formula & case & theory & remark & lower limit of log10 of the uptake rate on F-covered TiN over that on HfO2 (250 °C) & lower limit of log10 of the uptake rate on F-covered TiN over that on HfO2 (400 °C) & lower limit of log10 of the uptake rate on F-covered TiN over that on HfO2 (550 °C) & upper limit of log10 of the uptake rate on F-covered TiN over that on HfO2 (250 °C) & upper limit of log10 of the uptake rate on F-covered TiN over that on HfO2 (400 °C) & upper limit of log10 of the uptake rate on F-covered TiN over that on HfO2 (550 °C) \\
\hline
TiN(111), with a full layer of F in the places of the next N versus amorphous HfO2 with 6.7 OH per nm² & initial uptake of MoO2Cl2 with no inhibitor, precursor partial pressure 10 Pa & transition-state theory on optB88-vdW//r2SCAN+rVV10 (no better than guessing on published processes) & r2SCAN+rVV10 missed its lab check on sticking probabilities; first steps on ideal surfaces, not a film's selectivity; one patch of a glass that a learned potential made; the limits are for a further step that takes 1 s or no time; this approach missed its lab check on selectivity; uptake on F-covered TiN is rough & -6.6 & -8.9 & -10.3 & -3.0 & -3.4 & -3.5 \\